Q: What does HSE06 give for a neutral Te vacancy (next to 2 Pb and 4 Sn) in Pb4Sn3Te7 [P-1] (28-atom cell)?
A: The calculated occupied-unoccupied gap is 0.185 eV.

In the lab, undoped ZnO (P63mc) shows a band gap of 3.35 eV (300 K).
Q: What does HSE06 give for a Na substitutional on Zn (Na$_{Zn}$) in B1 zinc oxide (1 in 27)?
A: The calculated largest energy gap near the Fermi level is 2.716 eV, the calculated occupied-unoccupied gap is 0.000 eV and the maximum site-projected spin moment is 0.055 μ_B.

Q: What does r²SCAN give for Si$_{2}$GeO$_{6}$ [Ima2]?
A: The ΔH$_{f}$ is -2.6 eV atom⁻¹.

Task: estimate the r²SCAN result for a neutral P-on-Te antisite (P$_{Te}$) (site 2 of 2) in La$_{4}$SnPTe$_{2}$ [P2/m] (32-atom cell).
Answer: average outward displacement of the defect's nearest neighbors -0.165 angstrom and largest atomic shift in the host crystal 0.177 angstrom

Q: What does PBEsol+SOC give for a (0001) film of Fe2Co3 (about 10 Å thick ({111} on the underlying cubic axes)) (remark: not the ground state)?
A: The magnetic moment is 1.9 Bohr magnetons per atom.

Q: What does vdW-DF give for a film, in (100) orientation, of InSnBi (about 9 Å thick) (remark: doubtful)?
A: The D(E) averaged from about 0.2 eV below to about 0.2 eV above E$_{F}$ is 0.493 states/eV per atom.

Q: What does LDA give for a P substitutional on Se (P$_{Se}$) (site 1 of 3) in La$_{8}$Ge$_{3}$Se$_{5}$ [R$\bar{3}$m] (1 in 10)?
A: The D(E) averaged from about 0.4 eV below to about 0.4 eV above E$_{F}$ is 0.286 states/eV per atom.

Q: What does LDA give for a neutral Cl interstitial (Cl$_{i}$) in ZnN$_{6}$ [P1] (28-atom cell)?
A: The net spin magnetic moment per cell is 0.999 μ_B and the maximum site-projected spin moment is 0.192 μ_B.